First-principles data

Task: estimate the SevenNet-0 (machine-learned potential) result for Ni3Pd3PtFe (Pmm2) (remark: without LO-TO splitting).
Answer: maximum zone-center phonon frequency (no LO-TO splitting) 219 1/cm

Q: What does PET-OMat-S (machine-learned potential) give for AlGaFe (I4mm) (remark: without LO-TO splitting)?
A: The maximum zone-center phonon frequency (no LO-TO splitting) is 358 1/cm.

Task: estimate the MACE-MPA-0 (machine-learned potential) result for Sn3Sr4O10 (I4/mmm) (remark: without LO-TO splitting).
Answer: maximum zone-center phonon frequency (no LO-TO splitting) 690 1/cm

Task: estimate the CHGNet 0.3.0+D3(BJ) (machine-learned potential) result for C5H10CdN4O4S2 (P212121) (at 4 GPa) (remark: without LO-TO splitting).
Answer: maximum zone-center phonon frequency (no LO-TO splitting) 3325 1/cm

Q: What does SevenNet-l3i5 (machine-learned potential) give for GaAl2YN4 (Cmmm) (remark: without LO-TO splitting)?
A: The maximum zone-center phonon frequency (no LO-TO splitting) is 770 1/cm.

Task: estimate the r²SCAN+D3(BJ) result for C10H16N4O4 (P21/c) (remark: without LO-TO splitting).
Answer: maximum zone-center phonon frequency (no LO-TO splitting) 3232 1/cm

Q: What does PET-OMat-S (machine-learned potential) give for Pd4ZrV2Ge2Si2 (Immm) (remark: without LO-TO splitting)?
A: The maximum zone-center phonon frequency (no LO-TO splitting) is 385 1/cm.

Q: What does rVV10 give for C22H19NOSe (P1) (under 3 GPa) (remark: without LO-TO splitting)?
A: The maximum zone-center phonon frequency (no LO-TO splitting) is 3154 1/cm.

Q: What does EAM (force field) give for CoPtCu5 (R3m) (remark: without LO-TO splitting)?
A: The maximum zone-center phonon frequency (no LO-TO splitting) is 282 1/cm.

Q: What does PBEsol give for Fe6Si (R-3m) (remark: without LO-TO splitting)?
A: The maximum zone-center phonon frequency (no LO-TO splitting) is 350 1/cm.

Task: estimate the MACE-MPA-0 (machine-learned potential) result for Sr3NiO4 (R-3c) (remark: without LO-TO splitting).
Answer: maximum zone-center phonon frequency (no LO-TO splitting) 520 1/cm

Task: estimate the PET-MAD-S 1.6 (machine-learned potential) result for Au8Pb2Sb (C2/m) (remark: without LO-TO splitting).
Answer: maximum zone-center phonon frequency (no LO-TO splitting) 147 1/cm

Q: What does PBEsol give for HgFe5 (Cmmm) (remark: without LO-TO splitting)?
A: The maximum zone-center phonon frequency (no LO-TO splitting) is 306 1/cm.

Task: estimate the MACE-MPA-0+D3(BJ) (machine-learned potential) result for NiSrH6 (R-3m) (remark: without LO-TO splitting).
Answer: maximum zone-center phonon frequency (no LO-TO splitting) 1884 1/cm

Q: What does PET-OMAD-S (machine-learned potential) give for Hg8SeTe7 (Pmm2) (remark: without LO-TO splitting)?
A: The maximum zone-center phonon frequency (no LO-TO splitting) is 153 1/cm.

Q: What does MACE-MPA-0 (machine-learned potential) give for V4Cu5O12 (C2/c) (remark: without LO-TO splitting)?
A: The maximum zone-center phonon frequency (no LO-TO splitting) is 559 1/cm.